Simulation summary

Compound	Case	Theory	Remark	Result
OH-terminated amorphous SiO2 (4.1 OH/nm²)	reaction OH* + EtSH → SEt* + H2O (surface group's replacement), 1.45 nm² cell	ωB97M-V//r2SCAN+rVV10	not checked against measurements; one patch of a glass that a learned potential made	E_ads of the unreacted molecule (negative = bound) -0.74 eV; net reaction energy including product desorption, from separated reactants to separated products 0.68 eV; reaction energy at the most stable site found, from separated reactants to separated products 0.37 eV; reaction energy to the adsorbed product state, referenced to the separated reactants, before desorption 0.28 eV; desorption energy of the gaseous product 0.40 eV
F-terminated Si(100)-(2×1), one F per dimer atom	etch step (*Si)2SiF2 + HF(g) → (*Si)SiF3 + *SiH (HF breaking the Si-Si back bond; once the site has reacted with 1 F2), 1.18 nm² cell	r2SCAN+rVV10	not checked against measurements	adsorption energy E_ads prior to reaction, with negative values for exothermic adsorption -0.37 eV; product energy with respect to the separated reactants -1.34 eV